LDA gives ordered ZnSe$_{0.5}$Te$_{0.5}$ (space group P1, #1) an energy relative to the P3m1 ordering of -5.995 meV atom⁻¹.
PW91 predicts that TiScN$_{2}$ (space group P$\bar{3}$m1, #164) (remark: doubtful: it includes the strain energy of another functional's geometry) has an energy relative to the P3m1 ordering of 12.23 meV atom⁻¹.
LDA gives AlGaAs2 (space group Pmn21) (remark: doubtful: it includes the strain energy of another functional's geometry) an energy relative to the P3m1 ordering of 0.073 meV atom⁻¹.
PET-OMAD-S+D3(BJ) (machine-learned potential) predicts that MoSSe (space group P$\bar{3}$m1, #164) has an energy relative to the P3m1 ordering of 5.118 meV atom⁻¹.
MACE-MPA-0+D3(BJ) (machine-learned potential) gives ordered MoS$_{1.5}$Se$_{0.5}$ (space group P$\bar{6}$m2, #187) an energy relative to the P3m1 ordering of -1.050 meV atom⁻¹.
optB88-vdW predicts that WSSe (space group P-6m2) (remark: doubtful: it includes the strain energy of another functional's geometry) has an energy relative to the P3m1 ordering of 2.275 meV atom⁻¹.
PBEsol predicts that TaNbC2 (space group P-3m1) (remark: doubtful: it includes the strain energy of another functional's geometry) has an energy relative to the P3m1 ordering of 1.851 meV atom⁻¹.
optB88-vdW gives ordered SnS$_{0.5}$Se$_{1.5}$ (space group P$\bar{3}$m1, #164) (P$\bar{3}$m1 site ordering, fraction of unlike pairs = 12%) (remark: doubtful: it includes the strain energy of another functional's geometry) an energy relative to the P3m1 ordering of 0.240 meV atom⁻¹.
SevenNet-l3i5 (machine-learned potential) predicts that ordered Sc$_{0.5}$Al$_{0.5}$N (space group Pmc2$_{1}$, #26) (Pm site ordering, fraction of unlike pairs = 67%) has an energy relative to the P3m1 ordering of -49.03 meV atom⁻¹.
r2SCAN gives HfSeTe (space group C2/m, #12) (Cm site ordering, fraction of unlike pairs = 58%) (remark: doubtful: it includes the strain energy of another functional's geometry) an energy relative to the P3m1 ordering of -5.875 meV atom⁻¹.
TPSS predicts that NbTiCrN$_{3}$ (space group P$\bar{3}$m1, #164) (P$\bar{3}$m1 site ordering, fraction of unlike pairs = 33%) (remark: doubtful: it includes the strain energy of another functional's geometry) has an energy relative to the P3m1 ordering of -2.088 meV atom⁻¹.
PET-MAD-S 1.6+D3(BJ) (machine-learned potential) predicts that Hf5S6Se4 (space group P-3m1) (P-3m1 order with 40% unlike pairs) has an energy relative to the P3m1 ordering of -0.453 meV atom⁻¹.